Computed values

crystal  case  functional  remark  quadrupole coupling C_Q of ⁶⁷Zn [MHz]
amorphous InGaZnO4 of low density (4.75 g/cm³)  Zn atom (bonded to 4 O at 1.97 to 2.04 Å), defect-free, quenched sample 4  LAK on r2SCAN geometries  such values missed their lab check; a learned potential made the glass  11.9